Crystal	Symmetry	System	Functional	Result
PbSnSeTe	R3m	at 3 GPa	PBE	lowest optical phonon at the zone centre (negative if imaginary) 47.02 cm⁻¹
TaSiC$_{2}$	R3m	-	PET-MAD-S 1.6 (machine-learned potential)	elastic constant C44 77.54 GPa; Poisson's ratio (Hill average) 0.282; longitudinal speed of sound in a polycrystal 6.618 km/s; transverse speed of sound in a polycrystal 3.647 km/s; elastic Debye temperature 525.5 K
YGaAl2O6	R3	-	SevenNet-0 (machine-learned potential)	shear modulus (Hill average) 78.56 GPa; Young's modulus (Hill average) 205.2 GPa; elastic constant C11 319.9 GPa; elastic constant C12 153.4 GPa; elastic constant C13 99.97 GPa; elastic constant C33 258.9 GPa
YInAl2N4	Pmmm	-	PBEsol	volume 11.3 Å³ per atom